Computed values

LaCu₂BiO₂S₂ in No. 99, lattice fixed to that of LaCu₂BiO₂Se₂ by SevenNet-l3i5 (machine-learned potential) (remark: without LO-TO splitting) -> top zone-centre optical mode 410 cm^-1
Cd₂HgZnS₄ in No. 38 by PET-OMAD-S (machine-learned potential) (remark: without LO-TO splitting) -> top zone-centre optical mode 307 cm^-1
B19 MoPt by r2SCAN (remark: without LO-TO splitting) -> top zone-centre optical mode 222 cm^-1
CdAl₄P₄Se in No. 160 by r2SCAN (remark: without LO-TO splitting) -> top zone-centre optical mode 461 cm^-1